Calculated properties

bare w-ZnO(101̄0), ordered monolayer of the phosphonic acid C11H23O3P (R-PO(OH)2 → RPO3H* + H*, R = undec-10-enyl, H* on a surface anion) by rev-vdW-DF2 (remark: not checked against measurements; a small difference, which magnifies errors; at one density or more, protons moved, so the layer isn't quite the equation's product) → differential reaction energy per molecule from 2.39 to 2.98 molecules/nm² (negative = favorable) -4.1 eV
In-Ga-Zn oxide (amorphous, 2:3:1 metal atomic ratio), O atom (bonded to 1 In, 2 Ga and 1 Zn; 3.01 Å from the defect) at an O vacancy (charge 0; the missing O was bonded to 2 In and 1 Ga; nearest metals Ga at 1.5 Å, In at 1.7 Å, In at 2.5 Å, Ga at 2.8 Å and Zn at 3.1 Å) by LAK on r2SCAN geometries (remark: such values missed their lab check; a learned potential made the glass) → ¹⁷O quadrupolar coupling constant C_Q -2.41 MHz
gallium zinc oxide (amorphous, 2 Ga per 1 Zn), Zn atom (neighbours O at 1.89, 1.96, 1.98 and 2.05 Å; nearest metal Ga at 2.98 Å; 2.34 Å from the defect) at interstitial H (charge +1; as a hydroxyl; nearest metals Zn at 2.3 Å, Ga at 2.4 Å, Zn at 2.5 Å, Ga at 2.7 Å and Ga at 3.2 Å) by r2SCAN ΔSCF (remark: not checked against measurements; a learned potential made the glass; includes a lasting rearrangement of the glass; without the cell's charged background, about 0.2 eV higher per unit of positive charge) → Zn 2p BE shift vs. mean Zn BE of the defect-free film 0.19 eV
an extra Ni atom in hydrogenated amorphous silicon carbonitride (SiCN:H) with 39% H, charge 0, mean over cells by r2SCAN+rVV10 on r2SCAN geometries (remark: not checked against measurements; the glass is a bond-switching model) → migration energy barrier to a distance of 10 Å, referenced to the lowest site 1.80 eV
Mo(110) (clean surface), C atom (bonded to H and 2 C, and to 3 Mo of the surface) of intact adsorbed RuCp2, θ = 0.89 nm⁻² by r2SCAN ΔSCF on r2SCAN+rVV10 geometries (remark: its lab check passed, but had no case like this; partly dissociated, with a bond stretched by over 18%) → BE(C 1s) relative to the Fermi edge with single-line experimental calibration 284.37 eV
substitutional Al on Mo sites at the MoSi₂(110)/TiN(111) interface (tetragonal MoSi₂, N-terminated TiN), substituting on the most open Mo site, one solute atom per 0.71 nm², matched at 4:9 surface cells, rotated by 0.1°, TiN strained by 0.9% and 0.6% by r2SCAN (remark: not checked against measurements; an idealized interface, with no sites tried inside the TiN) → segregation energy E_seg (zero: solute substituting in bulk MoSi₂, negative: bound) -0.82 eV
In-Ga-Zn oxide (amorphous, 1:3:2 metal atomic ratio), O atom (bonded to 2 In and 1 Ga; 3.26 Å from the defect) at an O vacancy (charge 0; the missing O was bonded to 1 In, 1 Ga and 2 Zn; nearest metals In at 1.5 Å, Zn at 1.8 Å, Ga at 2.0 Å, Zn at 2.5 Å and Ga at 3.6 Å) by r2SCAN (remark: such values missed their lab check; a learned potential made the glass) → ¹⁷O quadrupolar coupling constant C_Q 5.03 MHz, electric-field-gradient (EFG) asymmetry η 0.55
the gas-phase abstraction SiH2I2 + F → SiHI2 + HF by ωB97X-D3(BJ) → length of the reacting Si–H bond in the first reactant 1.48 angstrom, Mayer bond order of the first reactant's reacting silicon–hydrogen bond 0.94, Hirshfeld charge of Si in the first reactant 0.24 e
thermal ALD of CuAl2 on Al/Cu-terminated θ-CuAl2(101) from Cu(P(CH3)3)(acac), then AlH3(N(CH3)3), doses: 10 Pa for 2 s then 100 Pa for 10 s, with 5 s purges, acac: acetylacetonate by a mean-field microkinetic model on RPBE//rev-vdW-DF2 (worse than guessing on published processes) (remark: this model missed its lab check; growth from the precursor alone may be false; the precursor already loosens a ligand as it lands; the model has no sink for the precursor's carbon, so any that stays limits growth; saturation is unsure, as dense layers rebuild the surface; the cycles deposit an excess of the co-reactant's metal, off the film's composition, with solid Al2O3 favoured; the co-reactant alone keeps depositing its own metal) → net growth per cycle (GPC) of Al at 100 °C 76 atoms/nm², net growth per cycle (GPC) of Cu at 100 °C 2.5 atoms/nm²
rutile (TiO₂), Mg dopant on a Ti site paired with interstitial H, charge 0, spin 1/2, about C1 symmetry, nucleus: H with 1 O at 0.98 Å and 1 Ti at 2.37 Å, part of the defect, 3.3 Å from the atom with the most spin by HSE06 (remark: this charge is never the stable one) → ¹H isotropic hyperfine coupling constant 0.05 MHz, axial component b of the ¹H hyperfine tensor (with A∥ = a + 2b) 1.87 MHz, Voronoi spin population of the atom 0.000 electrons
fluorinated monoclinic HfO2(-111), with 18.3 F per nm², one impact of a neutral 50 eV Xe atom, incident along the normal, on a line that passes 1.14 Å from F 1.0 Å above the top and 1.30 Å from Hf 0.5 Å below the top, slab at 0 K, at the moment of the greatest force on the projectile by r2SCAN+rVV10 on r2SCAN geometries (remark: not checked against measurements; one trajectory, not a mean) → potential energy referenced to the undisturbed surface and a distant projectile 19.99 eV
indium gallium oxide (amorphous, 2 In per 1 Ga), O atom (bonded to 3 In and 1 Ga; 3.61 Å from the defect) at interstitial H (charge -1; as H on metal; nearest metals In at 1.7 Å, Ga at 2.6 Å, In at 2.8 Å, In at 3.0 Å and In at 3.4 Å) by HSE06 on r2SCAN geometries (remark: such values missed their lab check; a learned potential made the glass; usually not the lowest form at this charge; includes a lasting rearrangement of the glass) → ¹⁷O quadrupolar coupling constant C_Q 4.11 MHz
trivalent Ge center back-bonded to two Ge atoms and one O atom near the Ge(001)/HfO₂ interface, 0.4 Å into the Ge from interface 2, the lower (001) face of Ge against HfO2, total charge 0, reaction: Ge-H + H′2 → Ge-H′ + HH′ by r2SCAN+rVV10 (remark: one path at one site in one model; an end point may not be fully relaxed; more than one step, with one saddle converged; the path dips below its start; not checked against measurements) → forward activation energy 0.61 eV
a Ge dangling bond (backed by two Ge and one O) near the interface of GeO2 on Ge(001), 0.9 Å into the Ge from interface 1, total charge -1, reaction: Ge-H → bare Ge + H in a nearby bond by r2SCAN (remark: one path at one site in one model; a carrier stays in the bands, so the reacting atoms have another charge; not checked against measurements) → energy of reaction (final minus initial state) 1.25 eV
a free-standing (111) film of 6 cation layers cut from polar orthorhombic (Pca21) ZrO2, polar axis c, with 1 × (OH⁻ added on the positive face and H⁺ added on the negative face), doped with 2 La for Zr and 1 O vacancy per 46 Å² cell, dopants in the outermost cation layer at the polarization's negative face by r2SCAN+rVV10 (remark: this method missed its lab check; includes a lasting rearrangement of the host; the doped film is only metastable with the dopants in the middle) → seg. energy w.r.t. mid-film (negative means favorable) -1.118 eV per La
SiMe3(NMe2) adsorbed on Ge(111), with one H on each top Ge atom, coverage 0.80 per nm², intact by rev-vdW-DF2//r2SCAN+rVV10 (remark: not checked against measurements) → adsorption energy (negative if bound) -0.40 eV